r²SCAN+rVV10 predicts that TlAgI2 (I4/mcm) has an occupied I 5p band center relative to the valence band maximum of -1.97 eV.

r²SCAN+rVV10 predicts that C18H13BrSe (P-1) has an occupied Br 4p band center relative to the valence band maximum of -3.41 eV.

r²SCAN+rVV10 predicts that Cs3AcSb2Te6 (C2/m) has an occupied Sb 5s band center relative to the valence band maximum of -8.05 eV, a n(Sb 5p) per atom summed over filled states of 2.6, a n(Te 5s) per atom summed over filled states of 1.8, an occupied Te 5s band center relative to the valence band maximum of -10.02 eV, a n(Te 5p) per atom summed over filled states of 4.7 and an occupied Te 5p band center relative to the valence band maximum of -1.39 eV.

r²SCAN+rVV10 predicts that LaZnInSe3 (Pnma) has an occupied In 5s band center relative to the valence band maximum of -2.98 eV, a n(In 5p) per atom summed over filled states of 1.0, a n(Se 4p) per atom summed over filled states of 4.7 and an occupied Se 4p band center relative to the valence band maximum of -2.64 eV.

r²SCAN+rVV10 gives Rb2GaSb2 (Pnma) an occupied Sb 5s band center relative to the valence band maximum of -8.48 eV, a n(Sb 5p) per atom summed over filled states of 3.9 and an occupied Sb 5p band center relative to the valence band maximum of -1.62 eV.

r²SCAN+rVV10 predicts that chalcostibite CuSbS2 has an occupied S 3p band center relative to the valence band maximum of -3.95 eV.

r²SCAN+U gives KLiNp2Br8 (P-1) an occupied Br 4p band center relative to the valence band maximum of -2.41 eV.

r²SCAN+rVV10 gives Tl5At3Br2 (C2/m) an occupied Br 4p band center relative to the valence band maximum of -2.29 eV.

r²SCAN+U+rVV10 predicts that Fe2InI8 (Cm) has an occupied I 5p band center relative to the valence band maximum of -1.82 eV.

r²SCAN+rVV10 gives NaPaSe2S (Cmcm) an occupied S 3p band center relative to the valence band maximum of -1.97 eV.

r²SCAN+rVV10 predicts that ordered TlI0.25Br0.75 (Cmmm) has an occupied Br 4p band center relative to the valence band maximum of -2.14 eV.

r²SCAN+rVV10 gives In7Te10 (R32) an occupied Te 5p band center relative to the valence band maximum of -2.24 eV.

r²SCAN+rVV10 predicts that HgSnCl2 (R-3m) has an occupied Cl 3p band center relative to the valence band maximum of -3.56 eV.

r²SCAN+rVV10 predicts that BaCeCuTeS2 (Cmcm) has an occupied S 3p band center relative to the valence band maximum of -3.41 eV.

r²SCAN+rVV10 gives Tl3LaAc2Te6 (C2/m) an occupied Te 5p band center relative to the valence band maximum of -1.96 eV.

r²SCAN+rVV10 predicts that Rb2Ag2SiS4 (C2/c) has an occupied S 3p band center relative to the valence band maximum of -2.36 eV.

r²SCAN+rVV10 gives Cs2LaCuCl6 (Fm-3m) an occupied Cu 3d band center relative to the valence band maximum of -0.52 eV, a n(Cl 3p) per atom summed over filled states of 5.5 and an occupied Cl 3p band center relative to the valence band maximum of -3.92 eV.

r²SCAN+rVV10 gives Rb5InS4 (P2_1/m) an occupied S 3p band center relative to the valence band maximum of -0.68 eV.

r²SCAN+rVV10 gives CsYCoS3 (Cmcm) an occupied S 3p band center relative to the valence band maximum of -2.41 eV.

r²SCAN+rVV10 predicts that Ba4In2Se2S5 (P4/mbm) has an occupied Se 4p band center relative to the valence band maximum of -1.83 eV, a n(S 3p) per atom summed over filled states of 5.2 and an occupied S 3p band center relative to the valence band maximum of -1.49 eV.

r²SCAN+rVV10 gives KY3Ag2Se6 (C2/m) an occupied Se 4p band center relative to the valence band maximum of -2.11 eV.

r²SCAN+rVV10 gives K3NaTl4Br8 (R-3m) an occupied Br 4p band center relative to the valence band maximum of -1.51 eV.

r²SCAN+U+rVV10 predicts that Tl2Mn2Br7 (P-1) has an occupied Br 4p band center relative to the valence band maximum of -2.36 eV.

r²SCAN+rVV10 gives Ga2TeS2 (Cc) an occupied Te 5p band center relative to the valence band maximum of -2.18 eV, a n(S 3p) per atom summed over filled states of 4.6 and an occupied S 3p band center relative to the valence band maximum of -2.70 eV.